When Al on Zr's site next to F on O's site in monoclinic ZrO2 (space group P21/c) (charge +1, spin 1/2, on the O site with 3 Zr at a mean 2.09 Å, about C1 symmetry, nucleus: F with 2 Zr at 2.22 to 2.23 Å and 1 Al at 2.38 Å, part of the defect, 2.64 Å from the atom with the most spin) is calculated with HSE06 (remark: a lower, rearranged state exists; in a test radical the isotropic part was over 25% off the all-electron value), the smallest-magnitude principal value of the ¹⁹F hyperfine tensor is -12.0 MHz, the intermediate-magnitude principal value of the ¹⁹F hyperfine tensor is -12.1 MHz, the ¹⁹F hyperfine A-tensor eigenvalue with the largest absolute value is 16.5 MHz and the core-electron contribution A_1c to the ¹⁹F Fermi contact term is -4.49 MHz.